Calculated properties

DFT (r2SCAN) predicts that the (111) facet of Cd$_3$Zr (Pm-3m) (d$_{slab}$ = 10.0 Å) has a mean nearest-neighbor separation of 2.956 angstrom, a slab thickness d between the centres of the outermost atoms of 7.961 angstrom and a shortest nearest-neighbor distance of 2.948 angstrom.
PET-OMat-S (machine-learned potential) gives Y3Co2Ni (P4/mmm) a Hill-averaged shear modulus G$_H$ of 37.56 GPa, a polycrystalline Young's modulus (Hill) of 98.28 GPa, a second-order elastic constant C$_{11}$ of 146.2 GPa, a second-order elastic constant C$_{12}$ of 51.30 GPa, a second-order elastic constant C$_{13}$ of 55.89 GPa and a second-order elastic constant C$_{33}$ of 150.9 GPa.
hybrid DFT (HSE06) gives a neutral Hg vacancy in SrHgO2 (R-3m) (28-atom cell) (remark: doubtful) a computed largest energy gap near the Fermi level of 2.483 eV.
r2SCAN+D4 gives the (110) surface of La5As4S (I4/mmm) (6.1 Å film) an E$_{vac}$ − E$_F$ of 2.64 eV.
hybrid DFT (HSE06) predicts that Cd substituting for Pt in Pt2Si3 (P63/mmc) (1 in 12) has a mean density of states in a window of roughly ±0.4 eV centred on E$_F$ of 0.221 states/eV per atom.
EV93 predicts that a substitutional Pd impurity at the Ag site in AgCa$_2$O$_6$I (R3) (1/4 substitution) has a total magnetization of the cell of 0.999 μB and a largest on-site spin moment of 0.736 μB.
DFT (r2SCAN) gives the (100) facet of CoFeMn$_2$ (I-4m2) (d$_{slab}$ = 3.5 Å) a net magnetic moment μ of 3.23 Bohr magnetons per atom.
DFT-PBEsol predicts that neutral Si on the Mo site in MoTa$_3$Si$_2$C$_6$ (P3m1) (48-atom supercell, referenced to the pure elements) has a ΔE$_f$ of -0.47 eV.
DFT (r2SCAN) predicts that a substitutional Pt impurity at the Sn site in stannite-type AZTS (1/4 substitution) has a cell parameter a of 5.521 angstrom, a c-axis length of 11.75 angstrom, a mean dopant-site bond length (CN = 4) of 2.299 angstrom and a ΔV$_{atom}$/V$_{atom}$ of -2.354 %.
DFT-PBEsol predicts that a substitutional Au impurity at the Pt site in ZnPt$_2$RhO$_6$ (Cmmm) (1/6 substitution) (remark: doubtful: two programs disagree under PBEsol) has a ΔE$_{sub}$ of 1.87 eV.
DFT-PBEsol predicts that the neutral Cu vacancy in cesium tribromocuprate(II) (C222$_1$) (40-atom supercell, referenced to the pure elements) (remark: doubtful) has a ΔE$_f$ of 1.47 eV.
MACE-MPA-0 (machine-learned potential) gives the neutral Cu vacancy in CuRh$_2$ (P-3m1) (supercell size: 27 atoms, chemical potential limit: Rh-rich) a ΔE$_f$ of 1.68 eV.